First-principles data

Sc$_3$HfZr$_2$N$_6$ (C2/m) by r²SCAN → T$_{vis}$ of a 10 nm film 90 %, hyperbolic spectral bandwidth Δ(ħω) 0.00 eV, interband ε$_2$ averaged over 800–2500 nm 2.4